DFT results

At the LDA level, neutral interstitial H (H_i) in intermetallic Sc5Ir3 (space group P63/mcm, #193) (cell size N_atoms = 32) shows a density of states N(E) averaged over approximately E_F ± 0.4 eV of 0.773 states/eV per atom. According to PBEsol, intermetallic MoRu10Co (space group R-3, #148) has a density of states N(E) averaged over approximately E_F ± 0.4 eV of 1.101 states/eV per atom. According to HSE06, Sn incorporated on the S sublattice (Sn_S) (next to 2 Cu and 2 Ge) in Cu2GeS3 (space group Imm2, #44) (1 out of 15) (remark: doubtful: the average over energy may be far from the value at the Fermi level itself, and can even change the other way) has a density of states N(E) averaged over approximately E_F ± 0.4 eV of 0.043 states/eV per atom. At the r2SCAN level, Al3NiPt2TiHf2 (space group Amm2, #38) shows a density of states N(E) averaged over approximately E_F ± 0.4 eV of 0.401 states/eV per atom, a polycrystalline shear modulus in the Voigt-Reuss-Hill approximation of 79.70 GPa, a polycrystalline Young's modulus (Hill) of 206.4 GPa, a VRH Poisson's ratio of 0.295, a polycrystalline P-wave velocity of 5.082 km/s and an aggregate shear-wave velocity V_S of 2.740 km/s. At the WC level, Ta substituting for Nb (site 1 of 3) in Nb3MoAl2C2 (space group P3m1) (1 in 12) shows a density of states N(E) averaged over approximately E_F ± 0.4 eV of 0.395 states/eV per atom. At the optB88-vdW level, Pb incorporated on the Sn sublattice (Pb_Sn) in Pd2AuSnSb (palladium gold tin antimonide) (space group P3m1, #156) (1 out of 6) shows a density of states N(E) averaged over approximately E_F ± 0.4 eV of 0.405 states/eV per atom. According to r²SCAN+SOC, neutral interstitial H (H_i) in La2PtSi2 (lanthanum platinum silicide) (space group C2/m, #12) (cell size N_atoms = 30) (remark: doubtful: the average over energy may be far from the value at the Fermi level itself, and can even change the other way) has a density of states N(E) averaged over approximately E_F ± 0.4 eV of 0.526 states/eV per atom. At the HSE06 level, Au substituting for Pd in MnFe3PdNi (space group Pm) (1 in 6) shows a density of states N(E) averaged over approximately E_F ± 0.4 eV of 0.326 states/eV per atom and a spin polarisation near the Fermi level of -28.64 %. According to r2SCAN, Fe substituting for V in B2 VRu (space group Pm-3m) (6.25% Fe) has a density of states N(E) averaged over approximately E_F ± 0.4 eV of 0.954 states/eV per atom, a spin polarisation near the Fermi level of 51.55 %, a total magnetization of the cell of 14.3 Bohr magnetons and a maximum site-projected spin moment of 3.206 Bohr magnetons. At the PBEsol level, MgNi4As2 (magnesium nickel arsenide) (space group P42/mnm, #136) shows a density of states N(E) averaged over approximately E_F ± 0.4 eV of 0.613 states/eV per atom. At the r2SCAN level, Ta incorporated on the Y sublattice (Ta_Y) (site 1 of 2) in YSi3 (yttrium silicide) (space group I4/mmm, #139) (1 out of 8) shows a density of states N(E) averaged over approximately E_F ± 0.4 eV of 0.362 states/eV per atom. According to HSE06, Au incorporated on the Pt sublattice (Au_Pt) in intermetallic SrCaPtAl (space group R3m, #160) (doped with 14.3% gold) has a density of states N(E) averaged over approximately E_F ± 0.4 eV of 0.643 states/eV per atom. At the r2SCAN level, Pd incorporated on the Pt sublattice (Pd_Pt) in intermetallic RhPt3Al4 (space group R3, #146) (1 out of 12) shows a density of states N(E) averaged over approximately E_F ± 0.4 eV of 0.398 states/eV per atom. At the PBEsol level, Al incorporated on the Zn sublattice (Al_Zn) (site 2 of 3) in intermetallic CaSc2Zn9 (space group C2/m, #12) (1 out of 27) shows a density of states N(E) averaged over approximately E_F ± 0.4 eV of 0.580 states/eV per atom. At the r2SCAN level, the neutral Ag vacancy (V_Ag) (next to 8 Ag, 3 Mg and 1 Y) in intermetallic MgYAg6 (space group C2/m, #12) (cell size N_atoms = 32) shows a density of states N(E) averaged over approximately E_F ± 0.4 eV of 0.386 states/eV per atom. According to r2SCAN, the neutral Pd vacancy (V_Pd) in intermetallic LaPdGa5 (space group P4/mmm, #123) (cell size N_atoms = 28) has a density of states N(E) averaged over approximately E_F ± 0.4 eV of 0.408 states/eV per atom. At the r2SCAN level, Hf2Mo3Si4 (space group P21/c) shows a density of states N(E) averaged over approximately E_F ± 0.4 eV of 0.520 states/eV per atom. At the v2-sregTM level, Hf6O (hafnium oxide) (space group R-3, #148) shows a density of states N(E) averaged over approximately E_F ± 0.4 eV of 0.557 states/eV per atom. At the LDA level, Cl incorporated on the S sublattice (Cl_S) (site 2 of 2) in Ca2Y3S6 (calcium yttrium sulfide) (space group C2/m, #12) (1 out of 18) shows a density of states N(E) averaged over approximately E_F ± 0.4 eV of 0.298 states/eV per atom. At the HSE12s level, Cl incorporated on the Se sublattice (Cl_Se) (site 3 of 3) in Sc5TeSe5 (space group P-1, #2) (1 out of 15) shows a density of states N(E) averaged over approximately E_F ± 0.4 eV of 0.379 states/eV per atom. According to HSE12s, the neutral Zr vacancy (V_Zr) (site 1 of 3) in Zr4Hf2CN5 (space group Pmmm, #47) (cell size N_atoms = 48) has a density of states N(E) averaged over approximately E_F ± 0.4 eV of 0.238 states/eV per atom. At the PBEsol level, Mn incorporated on the Ru sublattice (Mn_Ru) (site 2 of 2) in intermetallic Ru3Ni2Al5 (space group P2/m, #10) (doped with 16.7% manganese) shows a density of states N(E) averaged over approximately E_F ± 0.4 eV of 0.400 states/eV per atom, a spin polarisation near the Fermi level of -26.32 %, a total magnetization of the cell of 2.594 Bohr magnetons and a maximum site-projected spin moment of 2.417 Bohr magnetons. According to HSE12s, ordered Zr3Al0.5Ga0.5Se (space group Amm2, #38) has a density of states N(E) averaged over approximately E_F ± 0.4 eV of 0.471 states/eV per atom and a ΔH_mix relative to Zr3AlSe (Cmcm) and Zr3GaSe (Cmcm) of 0.189 meV per atom. According to SOGGA, Ir substituting for Si in FeSi (space group Pm-3m) (1 in 16) has a density of states N(E) averaged over approximately E_F ± 0.4 eV of 0.615 states/eV per atom.